Computed values

DFT (r2SCAN) gives TiV2C2 in Immm a length of lattice vector a of 2.997 Å, a unit cell dimension b of 4.008 Å, a cell length c of 9.201 Å, a mass per unit volume of 5.222 g/cm3, an average nearest-neighbor distance of 2.034 Å and a minimum interatomic distance of 2.008 Å.
PBEsol+DMFT predicts that orthorhombic CoSe2 has a largest screened d-shell local moment in the paramagnetic phase of 0.470 μ_B, a maximum short-time (τ = 0) d-shell moment of 1.452 μ_B and a m*/m_band of 1.712.
r2SCAN+SOC gives Cu-site In (In_{Cu}) in stannite HgCu2GeS4 (on 1 of 10 sublattice sites) a calculated occupied-unoccupied gap of 0.000 eV.
hybrid DFT (HSE06) gives a neutral Hf vacancy (site 2 of 2) in HfSnO4 in Pmmm (24-atom cell, from the pure elements) (remark: doubtful: it includes the strain energy of another functional's geometry) a formation energy of 19.5 eV.
hybrid DFT (HSE06) predicts that a (100)-oriented surface of monoclinic AlCa2F8 in C2/m, no. 12 (8.8 Å slab) has an electronic DOS in a window of about ±0.2 eV centered on the Fermi energy of 0.493 states/eV per atom.
DFT (PBEsol) predicts that a (001)-oriented surface of orthorhombic Mo8WTa3 in Immm, no. 71 (9.5 Å slab) has an electronic DOS in a window of about ±0.2 eV centered on the Fermi energy of 0.937 states/eV per atom.
optPBE-vdW gives Ti-site Rh (Rh_{Ti}) in cubic InTi3N in Pm-3m, no. 221 (on 1 of 24 sublattice sites) (remark: doubtful) a net spin magnetic moment per cell of 0.004 μ_B and a max. atomic spin moment ms of 0.003 μ_B.
HISS predicts that the (11-20) surface of TlCoBiCl6 in P312 (13.4 Å film) has a calculated band gap Eg of 4.8 eV.
hybrid DFT (HSE06) gives a neutral Cu vacancy (V_{Cu}) (6-fold site) in cubic Cu5Mg in F-43m, no. 216 (simulation box of 48 atoms) an electronic DOS in a window of about ±0.4 eV centered on the Fermi energy of 0.274 states/eV per atom.
rVV10 predicts that a sheet of monoclinic Pt2Hf3Se10 in C2/m, no. 12 (1L nanosheet) has a calculated smallest valence-to-conduction band gap at the same k-point of 0.796 eV.
SevenNet-0 (machine-learned potential) gives SiO2 in P1 a formation energy from the elements of -2.8 eV per atom. As measured, SiO2 (α quartz, P3121) has a formation enthalpy of -911 kJ/mol (298.15 K).
SCAN+rVV10 gives a (101) film of Nb5Al3 (about 11 Å thick, with Ta for the outermost Nb) an electron work function of 4.5 eV.